| Formula | System | Method | Remark | Quadrupole coupling constant C_Q of ¹¹⁵In [MHz] | Electric-field-gradient (EFG) asymmetry η |
|---|---|---|---|---|---|
| low-density a-InGaZnO₄ (ρ = 5.24 g/cm³) | In atom (neighbours O at 2.06, 2.07, 2.09 and 2.36 Å; H at 1.78 Å; nearest metal Zn at 2.97 Å; 1.78 Å from the defect) at an O vacancy holding two H (charge 0; as two H on metals; the missing O was bonded to 2 In and 2 Zn; nearest metals In at 1.9 Å, In at 2.2 Å, Zn at 2.3 Å, Zn at 2.3 Å and Ga at 3.4 Å) | LAK on r²SCAN geometries | such values missed their lab check, which had only other elements; a learned potential made the glass | -240 | 0.33 |